At the SCAN level, Os2Ru2GeSn3 [P1] (remark: doubtful: it includes the strain energy of another functional's geometry) shows an alloy formation enthalpy from the R3 parent compounds Ru4GeSn3 and Os4GeSn3 of -12.33 meV/atom. At the DFT-PBEsol level, RuOs3GeSn3 [P1, #1] shows an alloy formation enthalpy from the R3 parent compounds Ru4GeSn3 and Os4GeSn3 of -5.903 meV/atom.